According to sX-LDA, a (100)-oriented ordered AlP0.4Sb0.6 surface (Imm2) (8.3 Å thick film) has a theoretical energy band gap of 1.38 eV.
At the PBEsol+SOC level, a (110)-oriented CoPtNi2Al4 surface (P4mm) (4.1 Å thick film) shows a theoretical energy band gap of 0.00 eV.